DFT results

Bi3AlS6 [Cmc21]; HSE06; computed band gap 2.2 eV
GdTeCl [P4/nmm]; r2SCAN+rVV10; computed band gap 0.9 eV